Simulation summary

According to r²SCAN+rVV10, single lithium adatom on suspended monolayer PtSe2 (1T polytype) without defects (where it lands) (remark: the spin state depends on the k-mesh) has a Hirshfeld magnetic moment of Li of 0.04 Bohr magnetons and a total spin moment of the cell of 1 Bohr magnetons. At the r²SCAN+rVV10 level, single Li atom on suspended single-layer 1T-HfS2 with one V_S in the top face (where it lands from above) (remark: the spin state depends on the k-mesh) shows a Hirshfeld magnetic moment of Li of 0.00 Bohr magnetons and a total spin moment of the cell of 1 Bohr magnetons. At the r²SCAN+rVV10 level, one Li atom on free-standing pristine monolayer 1T-SnS2 (where it lands) (remark: the spin state depends on the k-mesh) shows a Hirshfeld magnetic moment of Li of 0.01 Bohr magnetons and a total spin moment of the cell of 1 Bohr magnetons. At the r²SCAN+rVV10 level, single Li atom on freestanding pristine monolayer 1H-WS2 (where it lands) (remark: the spin state depends on the k-mesh) shows a Hirshfeld magnetic moment of Li of 0.00 Bohr magnetons and a total spin moment of the cell of 1 Bohr magnetons.